Task: estimate the rVV10 result for a sheet of Hf2ZrTiSe8 [C2/m] (1 layer).
Answer: electron affinity 5.39 eV

Q: What does DFT-PBEsol give for a (11-20)-oriented TiWSiC<sub>3</sub> surface [P3m1] (t<sub>film</sub> = 4.7 Å)?
A: The electron affinity is 4.42 eV.

Task: estimate the EV93 result for the (11-20) surface of YInSe2 [R3m] (4.0 Å film).
Answer: electron affinity 2.71 eV

Task: estimate the DFT-HSE06 result for a (010)-oriented WYN<sub>3</sub> surface [Ama2] (t<sub>film</sub> = 7.2 Å).
Answer: electron affinity 2.50 eV

Task: estimate the AM05 result for a (10-10)-oriented Na<sub>2</sub>KCsTe<sub>2</sub> surface [P-3m1] (t<sub>film</sub> = 4.6 Å).
Answer: electron affinity 1.32 eV

Q: What does DFT-r2SCAN give for a (110)-oriented PdSrTe surface [I4<sub>1</sub>md] (t<sub>film</sub> = 4.7 Å)?
A: The electron affinity is 3.12 eV.

Task: estimate the HISS result for a (010)-oriented VTiO<sub>4</sub> surface [P2<sub>1</sub>/m] (t<sub>film</sub> = 11.0 Å).
Answer: electron affinity 4.38 eV

Q: What does v2-sregTM give for a sheet of platinum diselenide [R-3m] (3-layer)?
A: The electron affinity is 4.67 eV.

Q: What does DFT-HSE06 give for a (100) film of Tl<sub>3</sub>Na<sub>2</sub>Br<sub>5</sub> (thickness: approx. 13 Å, indexing: ordered cell, substitution: Ag for outermost Tl)?
A: The electron affinity is 3.53 eV.

Q: What does MS0 give for a (001)-oriented GaHg<sub>2</sub>CsSe<sub>4</sub> surface [I222] (t<sub>film</sub> = 13.7 Å)?
A: The electron affinity is 3.82 eV.

Task: estimate the HISS result for a (110)-oriented cadmium stannate surface [Pbam] (t<sub>film</sub> = 9.7 Å).
Answer: electron affinity 4.15 eV

Q: What does PBEsol+D3 give for a (010)-oriented Hg<sub>2</sub>CdTe<sub>3</sub> surface [Cc] (t<sub>film</sub> = 20.7 Å)?
A: The electron affinity is 4.55 eV.

Task: estimate the DFT-r2SCAN result for the (100) surface of TlIn4I5 [Immm] (7.2 Å film).
Answer: electron affinity 3.45 eV

Q: What does HSE06+D3 give for a sheet of Bi<sub>2</sub>Se<sub>2</sub>Te [R3m] (1-layer) (remark: doubtful)?
A: The electron affinity is 4.39 eV.

Task: estimate the mBEEF result for a (010)-oriented GaIn<sub>3</sub>P<sub>3</sub>Sb surface [Amm2] (t<sub>film</sub> = 20.9 Å).
Answer: electron affinity 4.39 eV

Q: What does DFT (LDA) give for a (11-20)-oriented ZrLiCsF<sub>6</sub> surface [P312] (t<sub>film</sub> = 5.5 Å)?
A: The electron affinity is 2.11 eV.